Crystal & System & Method & Remark & ¹⁴N nuclear quadrupole coupling constant [MHz] & Spin density integrated over the atom's Voronoi cell [electrons] \\
\hline
wurtzite gallium(III) nitride & interstitial hydrogen next to a tin dopant on a gallium site, charge +1, spin 1/2, about Cs symmetry, nucleus: N with 3 Ga at 1.95 to 1.97 Å and 1 Sn at 2.08 Å, 2.08 Å from the atom with the most spin & r2SCAN on HSE06 geometries & this charge is never the stable one & 0.48 & 0.127 \\